| formula | space group | theory | result |
|---|---|---|---|
| hexagonal In1 Pd1 Zn2 | P6_3/mmc | DFT (r2SCAN) | ρλ figure of merit along the worst transport axis 17.7 ×10⁻¹⁶ Ω m² |
| TiNi | P-3 | DFT (r2SCAN) | ρλ figure of merit along the worst transport axis 24.7 ×10⁻¹⁶ Ω m² |
| shandite Ni3Pb2S2 | - | DFT (r2SCAN) | ρλ figure of merit along the worst transport axis 41.8 ×10⁻¹⁶ Ω m² |
| orthorhombic Ca3 Mg4 Rh4 | Immm | DFT (r2SCAN) | ρλ figure of merit along the worst transport axis 29.6 ×10⁻¹⁶ Ω m² |
| tetragonal Ag2 La3 | I4/mmm | DFT (r2SCAN) | ρλ figure of merit along the worst transport axis 88.7 ×10⁻¹⁶ Ω m² |
| rhombohedral Ba1 La2 Mg9 | R-3m | DFT (r2SCAN) | ρλ figure of merit along the worst transport axis 21.7 ×10⁻¹⁶ Ω m² |
| tetragonal As1 La1 Ni1 P1 Rh1 | P4/nmm | DFT (r2SCAN) | ρλ figure of merit along the worst transport axis 55.9 ×10⁻¹⁶ Ω m² |
| VFeNi2 | P4/mmm | DFT (r2SCAN) | ρλ figure of merit along the worst transport axis 17.0 ×10⁻¹⁶ Ω m²; current spin polarization -26 % |
| orthorhombic Nb6 Ti1 V1 | Cmmm | DFT (r2SCAN) | ρλ figure of merit along the worst transport axis 8.90 ×10⁻¹⁶ Ω m²; current spin polarization -12 % |
| Cu3Ga | I4/mmm | DFT (r2SCAN) | ρλ figure of merit along the worst transport axis 6.98 ×10⁻¹⁶ Ω m² |
| tetragonal Ba1 Ge2 In4 | P4_2/mnm | DFT (r2SCAN) | ρλ figure of merit along the worst transport axis 25.2 ×10⁻¹⁶ Ω m² |
| Fe4Pd5Cu | P4/mmm | DFT (r2SCAN) | ρλ figure of merit along the worst transport axis 12.9 ×10⁻¹⁶ Ω m²; current spin polarization 48 % |